K2Nb2MoO6 in Amm2 by r²SCAN → E_form -2.43 eV/atom
Hg4Cd30Te in P3 by r²SCAN+rVV10 → E_form 0.00 eV/atom
KTlAl2As4S10 (21-1) in P1 by r²SCAN → γ_surf 0.36 J/m^2
Ba2LaAg5Se6 in C2/m by an optimally tuned hybrid with spin-orbit coupling → calculated band gap 2.36 eV
Lu8Si4O19(O2) in P1 by r²SCAN → r2SCAN-calculated ε_inf 3.40
TlCuZn14S16 in P-4m2 by r²SCANh → crystallographic density Dx 4.43 g/cm^3, formation energy with respect to competing phases 15 meV per atom
BaPt50 in I4/m by r²SCAN → E_form 0.03 eV/atom
BaCuSeCl in P4/nmm by r²SCAN → bulk modulus 44 GPa
MgZnO2 in P4/mmm by r²SCAN → mean atomic volume 9.5 Å^3/atom
Ba9Hg2Te9 in I4/mmm, neutral Vac_{Te}, μ_Te at the Te-rich limit by r²SCAN+rVV10 → E_f 3.54 eV
Ac2CoSi in P6_3/mmc by r²SCAN+rVV10 → mean atomic volume 29.3 Å^3/atom
CdIn4P4S in R3m by HSE06+D3 → calculated minimum direct band gap 1.44 eV, calculated SOC-corrected band gap 1.39 eV, crystallographic density Dx 4.89 g/cm^3, formation energy with respect to competing phases 11 meV per atom
Li2Ni2Ga3 in C2/m, (001) surface, no spin by r²SCAN → γ_surf 0.55 J/m^2
BaAu2O4 in Cmmm by the study of doping limits (r²SCAN, against HSE06's band edges) → p-type Fermi level limit above Ev 0.82 eV, n-type doping limit below the conduction band minimum -0.08 eV
NaMg6Hf6VB28 in P6/m by r²SCAN → calculated band gap 0.00 eV
Gd2MnN3 in Immm by r²SCAN → calculated minimum direct band gap 0.49 eV